DFT results

Compound  Space group  Functional  Mean Bader charge on holmium atoms [e]  Mean Bader charge on manganese atoms [e]  Mean Bader charge on oxygen atoms [e]
HoMnO3  Pnma  r2SCAN+U  2.20  1.80  -1.33